First-principles data

Q: What does r2SCAN give for an extra Bi atom in amorphous La2O3 (charge +3, mean over cells' lowest sites) (remark: this method missed its lab check; a learned potential made the glass)?
A: The nearest-neighbor distance of Bi is 2.08 Å.